Computed values

| formula | symmetry | system | theory | remark | substitution energy [eV] |
|---|---|---|---|---|---|
| tetradymite-type Sb2SeTe2 | R-3m | Ge substituting for Se, 1 in 7 | optB88-vdW | - | 1.88 |
| GaPdRh | I4mm, No. 107 | Co_{Pd} defect, on 1 of 9 sublattice sites | r²SCAN | - | 0.74 |
| CMoN2Nb2 | P3m1, No. 156 | Sb_{Nb} defect (next to 3 C and 3 N), on 1 of 8 sublattice sites | AM05 | doubtful: it includes the strain energy of another functional's geometry | 4.74 |
| AuGeLaSr | F-43m, No. 216 | Si_{Ge} defect, on 1 of 8 sublattice sites | PET-MAD-S 1.6 (machine-learned potential) | - | 0.57 |
| Al2Ga4N3P3 | P2, No. 3 | Si_{P} defect (next to 4 Ga), on 1 of 6 sublattice sites | r²SCAN | - | 2.27 |
| InLa2Pt2 | P4/mbm, No. 127 | Pb_{In} defect, on 1 of 6 sublattice sites | r2SCAN-L | doubtful: it includes the strain energy of another functional's geometry | 0.06 |
| Ir2Si | Pnma, No. 62 | Sb_{Ir} defect (site 1 of 2), on 1 of 16 sublattice sites | r2SCAN+SOC | doubtful: it includes the strain energy of another functional's geometry | 2.65 |
| CaGeO3 wollastonite | P-1 | Cd substituting for Ge (site 2 of 3), 1 in 6 | r²SCAN | - | 6.61 |
| NbPt2 | Immm | Ni substituting for Pt, 1 in 18 | optPBE-vdW | - | 0.66 |
| kesterite Cu2MgSe4Sn | - | Bi_{Sn} defect, on 1 of 4 sublattice sites | SG4 | doubtful: it includes the strain energy of another functional's geometry | 0.92 |
| BiInMn2O6 | R3 | Sb substituting for Bi, 1 in 4 | HSE06 | - | -1.71 |
| ordered Hf2In0.5Ga0.5N | P-6m2, No. 187 | S_{N} defect, on 1 of 8 sublattice sites | MACE-MPA-0 (machine-learned potential) | - | 1.77 |
| delafossite AgInO2 | - | Ir_{In} defect, on 1 of 7 sublattice sites | r²SCAN | - | 2.92 |
| Ge2N4Zr | R3m, No. 160 | Sb_{Ge} defect (3-fold site), on 1 of 8 sublattice sites | HSE06 | doubtful: it includes the strain energy of another functional's geometry | 1.93 |
| Mo3N6TiZr2 | P312, No. 149 | S_{N} defect, on 1 of 18 sublattice sites | GAM | doubtful: it includes the strain energy of another functional's geometry | 0.81 |
| CuAu-ordered CuInS2 | - | Ti_{In} defect, on 1 of 8 sublattice sites | GAM | doubtful: it includes the strain energy of another functional's geometry | -0.67 |
| TaFePt2 | P4/mmm | Zn substituting for Fe, 1 in 8 | GGA-PBEsol | - | 0.41 |
| ordered MgPbS1.5Se0.5 | Pm, No. 6 | Sb_{S} defect (site 3 of 3), on 1 of 12 sublattice sites | GGA-PBEsol | - | 2.85 |
| cubic GeO3Sr | - | Ta_{Sr} defect, on 1 of 8 sublattice sites | HSE06 | doubtful: the cell isn't fully relaxed | 3.62 |
| ReAgF6 | R-3 | Fe substituting for Re, 1 in 4 | GGA-PBEsol | - | 0.73 |
| ordered Hf0.5Zr0.5NbSi | I4mm, No. 107 | Ge_{Si} defect (next to 4 Hf, 4 Nb and 1 Zr), on 1 of 10 sublattice sites | r²SCAN | - | 0.12 |
| Ge2Hf3 | P4/mbm, No. 127 | Co_{Hf} defect (4-fold site), on 1 of 18 sublattice sites | GGA-PBEsol | - | 1.79 |
| TiHf2TaSe8 | C2/m | Te substituting for Se (next to 1 Hf and 2 Ta), 1 in 24 | MACE-MPA-0 (machine-learned potential) | doubtful: it includes the strain energy of another functional's geometry | 0.66 |
| 4H-SiC | P63mc | Sn substituting for C (site 2 of 2), 1 in 36 | HSE06 | doubtful: it includes the strain energy of another functional's geometry | 8.52 |